Computed values

1. one Li atom on free-standing pristine monolayer h-BN, at 6% biaxial tension, where it lands, in a periodic sheet of 72 atoms: r²SCAN+rVV10 E_HOMO − E_vac (atom side) -2.87 eV, LUMO energy relative to the vacuum level on the atom's side -1.98 eV
2. lone vanadium atom on a free-standing one-layer InSe membrane with one missing Se atom in the top face, where it lands from above, in a periodic sheet of 63 atoms: r²SCAN+rVV10 E_HOMO − E_vac (atom side) -5.14 eV, LUMO energy relative to the vacuum level on the atom's side -4.36 eV
3. one iridium atom on free-standing monolayer 1H-MoSe2 with oxygen in place of one selenium of the upper face, where it lands from above, in a periodic sheet of 81 atoms: HSE06+rVV10 on r²SCAN+rVV10 geometries E_HOMO − E_vac (atom side) -5.57 eV, LUMO energy relative to the vacuum level on the atom's side -4.28 eV
4. one palladium atom on free-standing monolayer 1H-MoSe2 with oxygen in place of one selenium of the upper face, where it lands from above, in a periodic sheet of 81 atoms: HSE06+rVV10 on r²SCAN+rVV10 geometries E_HOMO − E_vac (atom side) -5.65 eV, LUMO energy relative to the vacuum level on the atom's side -3.84 eV